Calculated properties

r2SCAN run on indium vanadate-V, +2% (100) biaxial strain, out-of-plane dimension fixed finished: mean electron effective mass = 2.06 electron masses
PBEsol+U+SOC run on yttrium lead boride (Y3PbB) (Pm-3m, cubic) finished: density of states within about 0.2 eV of the Fermi level = 0.348 states/eV per atom
HSE06+D3 run on C7H8N4Te (P21), -2% biaxial strain in the (010) plane finished: longest distance from C to its first shell of neighbours = 1.416 Å
PBEsol run on yttrium manganese cobalt germanide (YMnCoGe2) (I-4m2, tetragonal) finished: density of states within about 0.2 eV of the Fermi level = 0.969 states/eV per atom, spin polarisation near the Fermi level = -40.89 %, largest spin moment on one atom = 2.315 μB, magnetocrystalline anisotropy (positive for an easy axis) = 0.032 meV/atom, magnetocrystalline anisotropy per volume (positive for an easy axis) = 0.321 MJ/m³, orbital moment of the most magnetic element = 0.013 μB
PBEsol run on intermetallic Mg3LaZr2 (P4/mmm, tetragonal) finished: volume = 23.5 Å³ per atom
PBEsol run on lutetium niobium vanadium oxide (Lu2NbVO8) (I-4m2, tetragonal) finished: formation energy = -3.04 eV per atom
GFN1-xTB (tight binding) run on Al5InAs3P3 (P3m1, trigonal), uniaxial strain ε = -2.25% along [11-20] finished: volume = 22.1 Å³ per atom
PET-OMat-S (machine-learned potential) run on intermetallic Fe4Co4PtNi (Amm2, orthorhombic), pressure: 10 GPa finished: volume = 10.4 Å³ per atom
PBEsol0 run on C8H10N14O4 (P-1, triclinic), biaxially strained by +1% in the (001) plane finished: calculated smallest direct gap = 4.126 eV
mBEEF run on Cs2RuF6 (P-3m1) finished: largest spin moment on one atom = 1.584 μB
r2SCAN run on digallium pentatelluride (I4/m, tetragonal) (remark: doubtful) finished: hole mass (harmonic mean over directions) = 0.470 m_e
PBEsol run on tin mercury sulfide (Sn3HgS4) (P-43m, cubic) finished: volume = 31.0 Å³ per atom
PBEsol run on Mn13Fe3 (Amm2), +2.4% biaxial strain in the (100) plane (remark: doubtful) finished: longest distance from Mn to its first shell of neighbours = 2.535 Å, strain normal to the (100) plane = -2.524 %
rSCAN run on Fe6CN2 (P-31m, trigonal), pressure: 15 GPa finished: density of states within about 0.2 eV of the Fermi level = 0.873 states/eV per atom, spin polarisation near the Fermi level = -47.85 %, largest spin moment on one atom = 1.830 μB
r2SCAN+rVV10 run on manganese boride (Mn5B6) (Cmmm, orthorhombic), ferromagnetic configuration finished: net magnetic moment = 1.03 μB per atom
HSE06 run on ordered Ga0.75Al0.25P0.5As0.5 (Fmm2, orthorhombic), biaxially strained by +1.5% in the (100) plane finished: longest distance from P to its first shell of neighbours = 2.413 Å, strain normal to the (100) plane = -0.710 %